{"formula": "formation of PtH(CH3)3 from Pt(CH3)2 and CH4 by gas-phase oxidative addition", "xc": "ωB97X-D3(BJ)", "remark": "a species has a lower, rearranged form", "carbon–hydrogen distance across the broken bond in the product [Å]": 3.75, "Mayer bond order of the broken C-H bond in the product": 0.15, "r(Pt–C) for the bond formed in the product [Å]": 2.11, "Mayer bond order of the product's new platinum–carbon bond": 0.76, "r(Pt–H) for the bond formed in the product [Å]": 1.64, "Mayer bond order of the product's new platinum–hydrogen bond": 0.82}
{"formula": "transition state for the gas-phase abstraction reaction AlH(CH3)2 + OH → AlH(CH2)(CH3) + H2O", "case": "doublet PES", "xc": "ωB97X-D3(BJ)", "r(C–H) for the bond being broken [Å]": 1.43, "Mayer bond index of the breaking C···H bond": 0.45, "interatomic distance R(O-H) of the incipient bond [Å]": 1.23, "MBO of the forming O–H bond": 0.45}
{"formula": "product adduct of CH3NHCH2 and Si(OH)(OSiH3)3 resulting from the gas-phase reaction between HN(CH3)2 and Si(O)(OSiH3)3", "case": "doublet; second reactant: a molecular model of a non-bridging oxygen, which is an Si-O radical; surface modeled: silica", "xc": "ωB97X-D3(BJ)", "carbon–hydrogen distance for the bond that the reaction cleaves [Å]": 2.02, "bond order (Mayer) of the C–H bond broken on going from reactants to products": 0.20, "d(O–H) for the bond formed by the reaction [Å]": 0.98, "O-H Mayer bond order (bond formed by the reaction)": 0.85}
{"formula": "gas-phase oxidative addition Ru(chd)(CO)2 + CH4 → RuH(CH3)(chd)(CO)2", "case": "chd: 1,3-cyclohexadiene", "xc": "ωB97X-D3(BJ)", "remark": "a species has a lower, rearranged form", "carbon–hydrogen distance across the broken bond in the product [Å]": 2.26, "Mayer bond order of the broken C-H bond in the product": 0.07, "r(Ru–C) for the bond formed in the product [Å]": 2.16, "Mayer bond order of the product's new ruthenium–carbon bond": 0.91, "r(Ru–H) for the bond formed in the product [Å]": 1.61, "Mayer bond order of the product's new ruthenium–hydrogen bond": 0.74}
{"formula": "reactant complex for gas-phase abstraction from Al(C2H5)3 by CH3 to give Al(C2H4)(C2H5)2 and CH4", "case": "spin-1/2 state", "xc": "ωB97X-D3(BJ)", "carbon–hydrogen distance for the bond that the reaction cleaves [Å]": 1.10, "bond order (Mayer) of the C–H bond broken on going from reactants to products": 0.96, "d(C–H) for the bond formed by the reaction [Å]": 3.18, "C-H Mayer bond order (bond formed by the reaction)": 0.00}
{"formula": "gaseous CHI2⁻", "case": "singlet, anion of: diiodomethyl radical", "xc": "ωB97X-D3(BJ)", "r(C-H) [Å]": 1.103, "C–I interatomic distance (central atom to ligand) [Å]": 2.219, "H–C–I valence angle [degrees]": 97, "bond angle ∠(I–C–I) [degrees]": 106}
{"formula": "gas-phase abstraction from GeH4 by CH3 to form GeH3 and CH4", "xc": "ωB97X-D3(BJ)", "r(C–H) for the bond formed in the second product [Å]": 1.10, "BO_Mayer(C–H) of the new bond in product 2": 1.00, "Hirshfeld (stockholder) charge on the second product's C atom [e]": -0.17}
{"formula": "gas-phase abstraction Ru(EtCp)(dmpd) + OH → Ru(cyclo[C(CH2CH2)CHCHCHCH])(dmpd) + H2O", "case": "dmpd: 2,4-dimethylpentadienyl", "xc": "ωB97X-D3(BJ)", "internuclear separation of the reacting C–H bond in the first reactant [Å]": 1.10, "Mayer's bond order for the reacting carbon-hydrogen bond in the first-listed reactant": 0.97, "Hirshfeld atomic charge on ruthenium in reactant 1 [e]": 0.34, "q_Hirshfeld(C) at the reaction site in the first reactant [e]": -0.12}
{"formula": "gas-phase abstraction Ru(PhEt)(chd) + H → Ru(cyclo[CH2CHCHCHCHCH])(PhEt) + H2", "case": "PhEt: ethylbenzene, chd: 1,3-cyclohexadiene", "xc": "ωB97X-D3(BJ)", "internuclear separation of the reacting C–H bond in the first reactant [Å]": 1.11, "Mayer's bond order for the reacting carbon-hydrogen bond in the first-listed reactant": 0.94, "Hirshfeld atomic charge on ruthenium in reactant 1 [e]": 0.32, "q_Hirshfeld(C) at the reaction site in the first reactant [e]": -0.08}
{"formula": "the reactant complex of the gas-phase abstraction Al(C2H5)3 + CH3 → Al(CH3CH)(C2H5)2 + CH4", "case": "doublet", "xc": "ωB97X-D3(BJ)", "carbon–hydrogen distance for the bond that the reaction cleaves [Å]": 1.11, "bond order (Mayer) of the C–H bond broken on going from reactants to products": 0.90, "d(C–H) for the bond formed by the reaction [Å]": 3.24, "C-H Mayer bond order (bond formed by the reaction)": 0.00}
{"formula": "intermediate of the gas-phase oxidative addition Ir(MeCp) + CH4 → IrH(MeCp)(CH3)", "case": "on the triplet surface, with both reactant-side and product-side bonds", "xc": "ωB97X-D3(BJ)", "carbon–hydrogen distance for the bond that the reaction cleaves [Å]": 1.14, "bond order (Mayer) of the C–H bond broken on going from reactants to products": 0.84, "d(Ir–C) for the bond formed by the reaction [Å]": 2.33, "Ir-C Mayer bond order (bond formed by the reaction)": 0.29, "d(Ir–H) for the bond formed by the reaction [Å]": 1.99, "Ir-H Mayer bond order (bond formed by the reaction)": 0.18}
{"formula": "gaseous CH3⁻", "case": "singlet, anion of: methyl radical", "xc": "ωB97X-D3(BJ)", "C–H interatomic distance (central atom to ligand) [Å]": 1.104, "bond angle ∠(H–C–H) [degrees]": 108}
{"formula": "transition structure for NiH(CH3)(CO)3 formation from Ni(CO)3 and CH4 by gas-phase oxidative addition", "case": "singlet pathway", "xc": "ωB97X-D3(BJ)", "r(C–H) for the bond being broken [Å]": 2.79, "Mayer bond index of the breaking C···H bond": 0.00, "interatomic distance R(Ni-C) of the incipient bond [Å]": 2.07, "MBO of the forming Ni–C bond": 0.68, "interatomic distance R(Ni-H) of the incipient bond [Å]": 1.45, "MBO of the forming Ni–H bond": 0.73}
{"formula": "reactant complex of the gas-phase abstraction Rh(Me-amd)(CO)2 + H → Rh(CH3NC(CH2)NCH3)(CO)2 + H2", "case": "doublet; Me-amd: N,N'-dimethylacetamidinate", "xc": "ωB97X-D3(BJ)", "carbon–hydrogen distance for the bond that the reaction cleaves [Å]": 1.10, "bond order (Mayer) of the C–H bond broken on going from reactants to products": 0.94, "internuclear distance R(H–H) of the bond created by the reaction [Å]": 3.94, "bond order (Mayer) of the H-H bond created by the reaction": 0.00}
{"formula": "transition state of the gas-phase abstraction Al(CH3CH(CH3)O)(CH3)2 + OH → Al(CH3CH(CH3)O)(CH2)(CH3) + H2O", "case": "doublet PES", "xc": "ωB97X-D3(BJ)", "r(C–H) for the bond being broken [Å]": 1.44, "Mayer bond index of the breaking C···H bond": 0.43, "interatomic distance R(O-H) of the incipient bond [Å]": 1.23, "MBO of the forming O–H bond": 0.45}
{"formula": "gas-phase abstraction Ni(tmeda)Cl2 + CH3 → Ni(CH3N(CH2)CH2CH2N(CH3)CH3)Cl2 + CH4", "case": "tmeda: tetramethylethylenediamine", "xc": "ωB97X-D3(BJ)", "r(C–H) for the bond formed in the second product [Å]": 1.10, "BO_Mayer(C–H) of the new bond in product 2": 1.00, "Hirshfeld (stockholder) charge on the second product's C atom [e]": -0.17}
{"formula": "reactant complex of the gas-phase abstraction Ru(EtCp)(dmpd) + H → Ru(CH3C(CH2)CHC(CH2)CH2)(EtCp) + H2", "case": "doublet; dmpd: 2,4-dimethylpentadienyl", "xc": "ωB97X-D3(BJ)", "carbon–hydrogen distance for the bond that the reaction cleaves [Å]": 1.10, "bond order (Mayer) of the C–H bond broken on going from reactants to products": 0.95, "internuclear distance R(H–H) of the bond created by the reaction [Å]": 2.39, "bond order (Mayer) of the H-H bond created by the reaction": 0.00}
{"formula": "reactant complex of the gas-phase abstraction Rh(C2H4)2(acac) + H → Rh(CH3C(O)CHC(CH2)O)(C2H4)2 + H2", "case": "doublet; acac: acetylacetonate", "xc": "ωB97X-D3(BJ)", "carbon–hydrogen distance for the bond that the reaction cleaves [Å]": 1.10, "bond order (Mayer) of the C–H bond broken on going from reactants to products": 0.96, "internuclear distance R(H–H) of the bond created by the reaction [Å]": 4.45, "bond order (Mayer) of the H-H bond created by the reaction": 0.00}